Computed values

Q: What does r²SCAN give for Co₃SnO₆ (space group P2/m, no. 10)?
A: The average volume per atom is 10.2 Å^3/atom.